Simulation summary

[rev-vdW-DF2] CF3 on Ru(0001) precovered with 0.25 ML O in hcp sites, (2×2) cell, coverage 0.99 per nm², intact: shortest C(adsorbate)-Ru(surface) bond length = 2.14 Å